Task: estimate the optB86b-vdW on r²SCAN geometries result for a gold interstitial defect in titanium monosilicide (TiSi) (space group Pnma) (remark: not checked against measurements; it pushes an atom of Si off its site).
Answer: solution energy of Au relative to bulk Au 4.19 eV

Q: What does r2SCAN give for tantalum-site tungsten in tantalum(III) nitride (TaN) (space group P6̄2m) (lowest of the nonequivalent sites, elemental-reference or zero-vacancy-energy bounds for the rich limits, equilibrium with other compounds disregarded) (remark: not checked against measurements; may not be converged with the cell's size)?
A: The dissolution energy of W from bulk W (Ta-rich) is 2.00 eV and the dissolution energy of W from bulk W (N-rich) is -0.70 eV.

Q: What does PBE0-D3(BJ) on r²SCAN+rVV10 geometries give for one H2 molecule in amorphous In₂O₃ network (lowest-energy interstitial site of one cell, centre 2.06 Å from the nearest pristine host atom, shortest contact with the host H···O 1.80 Å) (remark: not checked against measurements; a learned potential made the glass; for the intact gas, which may also react with the glass)?
A: The insertion energy (from the gas phase, negative when bound) is -0.04 eV.

Q: What does optB86b-vdW on r²SCAN geometries give for Ag on C's site in Ta2AlC (space group P63/mmc) (remark: not checked against measurements)?
A: The solution energy of Ag relative to bulk Ag and diamond is 8.45 eV.

Task: estimate the optB86b-vdW on r²SCAN geometries result for an antimony substitutional in elemental tantalum (Ta) (space group Im3̄m) (remark: not checked against measurements).
Answer: solution energy of Sb relative to bulk Sb -0.07 eV

Task: estimate the optB86b-vdW on r²SCAN geometries result for niobium-site platinum in Nb₄N₃ (space group I4/mmm) (lowest of the nonequivalent sites, elemental-reference or zero-vacancy-energy bounds for the rich limits, equilibrium with other compounds disregarded) (remark: not checked against measurements).
Answer: dissolution energy of Pt from bulk Pt (Nb-rich) 3.01 eV and dissolution energy of Pt from bulk Pt (N-rich) 1.00 eV

Q: What does DD-PBE0 on r²SCAN geometries give for an extra Y atom in fluorosilicate glass (SiOF) with 7% F (charge 0, mean over cells' lowest sites) (remark: not checked against measurements; the glass is a bond-switching model; charge or spin leaves the guest in some cells)?
A: The incorporation energy relative to an isolated Y atom is -2.89 eV.

Q: What does RPBE on r²SCAN geometries give for silicon-site cadmium in pentatitanium trisilicide (Ti₅Si₃) (space group P6₃/mcm) (chemical-potential range limited by precipitation of the pure elements or by vacancies forming spontaneously, without other compounds as competing phases) (remark: not checked against measurements)?
A: The dissolution energy of Cd from bulk Cd (Ti-rich) is 0.95 eV and the dissolution energy of Cd from bulk Cd (Si-rich) is 2.95 eV.

Q: What does optB86b-vdW on r²SCAN geometries give for rhodium-site osmium in rhodium monosilicide (RhSi) (space group Pnma) (remark: not checked against measurements)?
A: The dissolution energy of Os with elemental bulk Os and Rh as reference states is 1.02 eV.

Q: What does PBEsol on rescaled r²SCAN geometries give for an argon interstitial defect in Ru₂Al₃ (space group I4/mmm) (ground-state site, Ar next to 2 Al and 4 Ru, Al displaced from lattice positions, reference Ar(g)) (remark: not checked against measurements; the small cell strains the interstitial, raising its energy)?
A: The energy of solution ΔE_sol (ZPE not included) is 10.49 eV and the energy of solution corrected for zero-point vibrations using r2SCAN frequencies is 10.53 eV.

Task: estimate the PBEsol on r²SCAN geometries result for aluminum-site niobium in titanium trialuminide (TiAl₃) (space group I4/mmm) (lowest-energy inequivalent site) (remark: not checked against measurements).
Answer: dissolution energy of Nb with elemental bulk Nb and Al as reference states 0.62 eV

Q: What does r2SCAN give for interstitial F in Ti2AlN (space group P63/mmc) (most stable site, F next to 3 Al and 2 Ti, F taken from F2 gas) (remark: not checked against measurements)?
A: The energy of solution ΔE_sol (ZPE not included) is -2.68 eV and the dissolution energy including zero-point vibrational energy is -2.66 eV.

Task: estimate the PBEsol on r²SCAN geometries result for silicon-site rhenium in zirconium disilicide (ZrSi₂) (space group Cmcm) (lowest-energy inequivalent site) (remark: not checked against measurements).
Answer: dissolution energy of Re with elemental bulk Re and Si as reference states 2.44 eV

Task: estimate the optB86b-vdW on r²SCAN geometries result for tungsten-site rhodium in tungsten hemicarbide (W₂C) (space group P3̄1m) (chemical-potential range limited by precipitation of the pure elements or by vacancies forming spontaneously, without other compounds as competing phases) (remark: not checked against measurements).
Answer: dissolution energy of Rh from bulk Rh (W-rich) 0.66 eV and dissolution energy of Rh from bulk Rh (C-rich) 0.58 eV

Q: What does RPBE on r²SCAN geometries give for La on Ti's site in RuTi (space group Pm-3m) (remark: not checked against measurements)?
A: The dissolution energy of La with elemental bulk La and Ti as reference states is 3.47 eV.

Task: estimate the optB86b-vdW on r²SCAN geometries result for a tin interstitial defect in titanium(III) nitride (TiN) (space group Fm3̄m) (remark: not checked against measurements; it pushes an atom of N off its site).
Answer: solution energy of Sn relative to bulk Sn 14.63 eV

Task: estimate the rev-vdW-DF2 on r²SCAN+rVV10 geometries result for one H2O molecule in amorphous CaMgSi₂O₆ network (lowest-energy interstitial site of one cell, centre 1.84 Å from the nearest pristine host atom, shortest contact with the host H···O 1.55 Å) (remark: not checked against measurements; a learned potential made the glass; bonds of the glass change; for the intact gas, which may also react with the glass).
Answer: insertion energy (from the gas phase, negative when bound) -1.19 eV

Task: estimate the RPBE on r²SCAN geometries result for Mn on N's site in NbN (space group P-6m2) (remark: not checked against measurements).
Answer: Mn impurity formation energy, referenced to bulk Mn and N₂ 6.50 eV

Q: What does optB86b-vdW on r²SCAN geometries give for carbon-site antimony in titanium(IV) carbide (TiC) (space group Fm3̄m) (remark: not checked against measurements)?
A: The solution energy of Sb relative to bulk Sb and diamond is 6.41 eV.

Task: estimate the HSE06 on r²SCAN geometries result for amorphous WO₃ with one added La atom (total charge +3, EF halfway between the band edges, sample mean over cells with the metal at each cell's lowest-energy site) (remark: not checked against measurements; a learned potential made the glass; the glass settled further in some cells).
Answer: incorporation energy relative to an isolated La atom -15.75 eV

Task: estimate the optB86b-vdW on r²SCAN geometries result for molybdenum-site rhenium in molybdenum monocarbide (MoC) (space group P6̄m2) (chemical-potential range limited by precipitation of the pure elements or by vacancies forming spontaneously, without other compounds as competing phases) (remark: not checked against measurements).
Answer: dissolution energy of Re from bulk Re (Mo-rich) 0.05 eV and dissolution energy of Re from bulk Re (C-rich) -0.40 eV

Task: estimate the r²SCAN+rVV10 on r²SCAN geometries result for Ti_i in a-SiCN:H ([H] = 39 at.%) (total charge +3, EF halfway between the band edges, sample mean over cells with the metal at each cell's lowest-energy site) (remark: not checked against measurements; the glass is a bond-switching model; the glass settled further in some cells).
Answer: solution energy referenced to bulk Ti 4.37 eV and incorporation energy relative to an isolated Ti atom -0.51 eV

Q: What does HSE06 on r²SCAN geometries give for an extra In atom in amorphous SiOₓ with x = 1.75 (charge +1, Fermi level at mid-gap, mean over cells' lowest sites) (remark: not checked against measurements; the glass is a bond-switching model)?
A: The incorporation energy relative to an isolated In atom is -1.16 eV.

Task: estimate the PBEsol on r²SCAN geometries result for amorphous Ru₃₇Ta₃₇N₂₆ with one added In atom (atom relaxed after insertion at the largest voids, unweighted mean over sites) (remark: not checked against measurements; a learned potential made the glass).
Answer: solution energy referenced to bulk In 1.50 eV